DFT results

compound; space group; system; method; result
La2AuSn8; P4/mmm, No. 123; -; DFT (r2SCAN); "Au NQCC (absolute value) 42.4 MHz; frequency of the uppermost Au NQR line 21.2 MHz"
Au2ZrSn; I4/mmm, No. 139; 197Au nuclear gamma resonance (NGR) spectrum; DFT (r2SCAN); "Au quadrupole splitting -0.64 mm/s; principal component of the electric field gradient at the gold site -6.04 ×10²¹ V/m²; EFG asymmetry parameter η at the Au site 0.00"
NaBaP; P-62m, No. 189; -; r²SCAN with spin–orbit coupling; S_c (undoped, 600 K) -110 μV K⁻¹
Sc8Cu2Ga; C2/m; -; DFT (r2SCAN); "Ga NQCC (absolute value) 8.71 MHz; frequency of the uppermost Ga NQR line 4.86 MHz"
PdAgAu; I4mm, No. 107; -; DFT (r2SCAN); "principal component of the electric field gradient at the palladium site 0.06 ×10²¹ V/m²; Pd NQCC (absolute value) 1.01 MHz; frequency of the uppermost Pd NQR line 0.303 MHz"
SrPt2Au4; I4/mmm; -; DFT (r2SCAN); "principal component of the electric field gradient at the platinum site -12.0 ×10²¹ V/m²; EFG asymmetry parameter η at the Pt site 0.00"
Y2Co2Sn; C2/c; -; r²SCAN with spin–orbit coupling; "m_orb(Y) for M ∥ [1 0 0.18] -0.004 Bohr magnetons; m_orb(Co) for M ∥ [1 0 0.18] 0.089 Bohr magnetons"
Cr2GeC; R-3m, No. 166; -; r²SCAN with spin–orbit coupling; "magnetocrystalline anisotropy coefficient -0.25 MJ/m³; magnetocrystalline energy -0.038 meV per magnetic atom"
SrAu2Zn3; P6/mmm; -; DFT (r2SCAN); "principal component of the electric field gradient at the gold site -12.7 ×10²¹ V/m²; EFG asymmetry parameter η at the Au site 0.00"
LaCr(AsO4)2; P-3m1, No. 164; -; r²SCAN with spin–orbit coupling; "magnetocrystalline anisotropy coefficient 0.0078 MJ/m³; magnetocrystalline energy 0.0082 meV per magnetic atom"
Y2CoAl3; P6_3/mmc, No. 194; -; DFT (r2SCAN); Θ_CW -112 K
CdZnTeSe; Cc, No. 9; -; r²SCAN+rVV10 and r²SCAN; m_pol (holes) 0.41 m_e